Calculated properties

- monoclinic Cu2Zn3NiV4O16 (C2/m): r2SCAN+U bulk modulus 128 GPa
- trigonal CsFe3Mo2O11 (P321): r2SCAN+U bulk modulus 32 GPa
- B5C2N5 (P3m1): DFT-r2SCAN bulk modulus 396 GPa
- tetragonal NiCoAlO4 (I-42d): DFT-r2SCAN bulk modulus 228 GPa